Computed values

| crystal | space group | case | method | result |
|---|---|---|---|---|
| Sr2ZrIrO6 | C2/m | at 2 GPa | DFT (LDA) | N(E) within ~0.2 eV of E_F 0.540 states/eV per atom; maximum spin magnetic moment on a single atom 0.000 μB |
| MoAgPt | Cmmm, no. 65 | - | PET-OMat-S (machine-learned potential) | K_0 161 GPa |
| UPSe | P4/nmm | +0.8% uniaxial strain along [001] | DFT (PBEsol) | mean ε_trans -0.221 % |
| La4Y2Ge3Se3 | C2/m, no. 12 | - | PET-OMAD-S (machine-learned potential) | cell volume per atom 27 Å³ per atom |